Simulation summary

| Compound | Symmetry | Functional | Remark | Alloy formation enthalpy from the Pmmm parent compounds Cs2Pb2Cl3Br3 and Cs2Pb2Cl3I3 [meV per atom] |
|---|---|---|---|---|
| Cs2Pb2Cl3I2Br | Pmmm | HSE06 | doubtful: it includes the strain energy of another functional's geometry | 3.744 |
| Cs2Pb2Cl3IBr2 | Pmm2 | MACE-MPA-0 (machine-learned potential) | doubtful: the cell and its end members may not have kept one structure | 6.085 |